substrate-free 1L 2H-WS2 with one Nb adatom
functional: r2SCAN+rVV10
remark: the same atoms are lower as another defect; not checked against measurements
formation energy of the neutral defect relative to bulk bcc Nb: 4.68 eV

substitutional fluorine on the selenium sublattice of an unsupported 2H-WSe2 monolayer at 4% tensile biaxial strain
functional: DFT-HSE06
remark: a lower bound, as the guest's own compounds aren't counted; not checked against measurements
neutral-state formation energy, W-rich, relative to F2 gas for F: -0.89 eV
neutral-state formation energy, Se-rich, relative to F2 gas for F: 0.01 eV

Ga_Mo in free-standing monolayer 2H-MoSe2
functional: rev-vdW-DF2
remark: a lower bound, as the guest's own compounds aren't counted; not checked against measurements
E_form (neutral, Mo-rich, solid Ga reservoir): 4.02 eV
E_form (neutral, Se-rich, solid Ga reservoir): 2.17 eV

aluminum substituting for tin in a free-standing black-phosphorus-like puckered SnS monolayer
functional: DFT-HSE06
remark: not checked against measurements
ΔH_f of the neutral defect vs. fcc Al and α-Sn: -0.48 eV